polar orthorhombic (Pca21) ZrO<sub>2</sub> with Gd on 6.25% of the cation sites and compensating vacancies on 1.56% of the O sites, (001) film, -3% biaxial strain, Zr<sub>30</sub>Gd<sub>2</sub>O<sub>63</sub> SQS cell, homogeneous polarization switching with polar and spacer layers interchanged; r²SCAN+rVV10 (remark: this method missed its lab check; real films switch at far lower fields); intrinsic coercive field for forward switching, from the steepest slope of the energy path 9.8 MV/cm; theoretical intrinsic coercivity from the steepest slope of the polarization-reversal path, backward 6.4 MV/cm
polar o-Hf<sub>0.5</sub>Zr<sub>0.5</sub>O<sub>2</sub> with 6.25% of the cations replaced by Ce, (111) film, -2% biaxial strain, Hf<sub>15</sub>Zr<sub>15</sub>Ce<sub>2</sub>O<sub>64</sub> SQS cell, homogeneous polarization switching with polar and spacer layers interchanged; LDA (remark: the same calculation in r2SCAN+rVV10 missed its lab check; real films switch at far lower fields); intrinsic coercive field for forward switching, from the steepest slope of the energy path 8.9 MV/cm; theoretical intrinsic coercivity from the steepest slope of the polarization-reversal path, backward 8.4 MV/cm
polar orthorhombic (Pca21) Hf<sub>0.5</sub>Zr<sub>0.5</sub>O<sub>2</sub> with Ca on 3.12% of the cation sites and compensating vacancies on 1.56% of the O sites, film orientation (111), biaxial strain 0%, one Zr<sub>16</sub>Hf<sub>15</sub>CaO<sub>63</sub> SQS, switching path: uniform, via tetragonal; LDA (remark: the same calculation in r2SCAN+rVV10 missed its lab check; real films switch at far lower fields); intrinsic coercive field for forward switching, from the steepest slope of the energy path 9.4 MV/cm; theoretical intrinsic coercivity from the steepest slope of the polarization-reversal path, backward 8.8 MV/cm
polar orthorhombic (Pca21) HfO2 with Zr on 50% of the cation sites, with the dopants filling adjacent cation planes in turn, normal to the polar phase's a axis, stress-free, Hf16Zr16O64 cell, uniform polarization reversal with oxygen crossing the cation planes, through Pbcm; PBEsol (remark: the same calculation in r2SCAN+rVV10 missed its lab check; real films switch at far lower fields); intrinsic coercive field for forward switching, from the steepest slope of the energy path 16.0 MV/cm; theoretical intrinsic coercivity from the steepest slope of the polarization-reversal path, backward 16.0 MV/cm
polar orthorhombic (Pca21) Hf<sub>0.5</sub>Zr<sub>0.5</sub>O<sub>2</sub> with Sc on 6.25% of the cation sites and compensating vacancies on 1.56% of the O sites, film orientation (111), biaxial strain -3%, one Hf<sub>15</sub>Zr<sub>15</sub>Sc<sub>2</sub>O<sub>63</sub> SQS, switching path: uniform, via tetragonal; r²SCAN+rVV10 (remark: this method missed its lab check; probably an upper bound; real films switch at far lower fields); intrinsic coercive field for forward switching, from the steepest slope of the energy path 7.3 MV/cm; theoretical intrinsic coercivity from the steepest slope of the polarization-reversal path, backward 7.9 MV/cm
polar o-ZrO<sub>2</sub> with 3.12% of the cations replaced by Sn, unstressed, a single quasi-random Zr<sub>31</sub>SnO<sub>64</sub> supercell, uniform P reversal in which polar and spacer layers trade places; r2SCAN (remark: the same calculation in r2SCAN+rVV10 missed its lab check; another path to the same state is lower; real films switch at far lower fields); intrinsic coercive field for forward switching, from the steepest slope of the energy path 12.1 MV/cm; theoretical intrinsic coercivity from the steepest slope of the polarization-reversal path, backward 12.2 MV/cm
Pca21-phase Hf<sub>0.5</sub>Zr<sub>0.5</sub>O<sub>2</sub> doped with 6.25% Gd and 3.12% Ge (cation-site basis) and containing 1.56% compensating O vacancies (O-site basis), zero pressure, single Zr<sub>15</sub>Hf<sub>14</sub>Gd<sub>2</sub>GeO<sub>63</sub> SQS realization, uniform (no nucleation or domain walls) switching via Pbcm with through-plane O displacement past the cations; r2SCAN (remark: the same calculation in r2SCAN+rVV10 missed its lab check; real films switch at far lower fields); intrinsic coercive field for forward switching, from the steepest slope of the energy path 17.8 MV/cm; theoretical intrinsic coercivity from the steepest slope of the polarization-reversal path, backward 23.6 MV/cm
polar orthorhombic (Pca21) ZrO2 with Y on 6.25% of the cation sites and compensating vacancies on 1.56% of the O sites, (111) film at +2% biaxial strain, one quasi-random Zr30Y2O63 cell, uniform polarization reversal with the polar and spacer layers swapping roles; PBEsol (remark: the same calculation in r2SCAN+rVV10 missed its lab check; real films switch at far lower fields); intrinsic coercive field for forward switching, from the steepest slope of the energy path 4.9 MV/cm; theoretical intrinsic coercivity from the steepest slope of the polarization-reversal path, backward 2.8 MV/cm
polar o-HfO<sub>2</sub> with 6.25% of the cations replaced by Ce, (111) film, +2% biaxial strain, Hf<sub>30</sub>Ce<sub>2</sub>O<sub>64</sub> SQS cell, homogeneous polarization switching with polar and spacer layers interchanged; r²SCAN+rVV10 (remark: this method missed its lab check; another path to the same state is lower; real films switch at far lower fields); intrinsic coercive field for forward switching, from the steepest slope of the energy path 13.7 MV/cm; theoretical intrinsic coercivity from the steepest slope of the polarization-reversal path, backward 13.6 MV/cm
polar orthorhombic (Pca21) HfO<sub>2</sub> with Sc on 3.12% of the cation sites and F on 1.56% of the anion sites, unstressed, a single quasi-random Hf<sub>31</sub>ScO<sub>63</sub>F supercell, uniform P reversal in which polar and spacer layers trade places; r2SCAN (remark: the same calculation in r2SCAN+rVV10 missed its lab check; another path to the same state is lower; real films switch at far lower fields); intrinsic coercive field for forward switching, from the steepest slope of the energy path 19.4 MV/cm; theoretical intrinsic coercivity from the steepest slope of the polarization-reversal path, backward 18.7 MV/cm
polar orthorhombic (Pca21) HfO2 with Ba on 3.12% of the cation sites and compensating vacancies on 1.56% of the O sites, (111) film at -1% biaxial strain, one quasi-random Hf31BaO63 cell, uniform polarization reversal through the tetragonal structure; r²SCAN+rVV10 (remark: this method missed its lab check; real films switch at far lower fields); intrinsic coercive field for forward switching, from the steepest slope of the energy path 14.8 MV/cm; theoretical intrinsic coercivity from the steepest slope of the polarization-reversal path, backward 8.0 MV/cm
polar orthorhombic (Pca21) HfO<sub>2</sub> with Al on 6.25% of the cation sites and compensating vacancies on 1.56% of the O sites, biaxially strained (-1%) (001) film, single Hf<sub>30</sub>Al<sub>2</sub>O<sub>63</sub> SQS, coherent polarization reversal, O-crossing path through Pbcm (cation planes traversed); r2SCAN (remark: the same calculation in r2SCAN+rVV10 missed its lab check; real films switch at far lower fields); intrinsic coercive field for forward switching, from the steepest slope of the energy path 19.4 MV/cm; theoretical intrinsic coercivity from the steepest slope of the polarization-reversal path, backward 16.1 MV/cm